Simulation summary

Formula  Symmetry  System  Method  Reciprocal of the direction-averaged inverse hole effective mass [m_e]
C2H8ClN5O  P-1, No. 2  ε_[001] = -1.5%, uniaxial  optB86b-vdW  3.890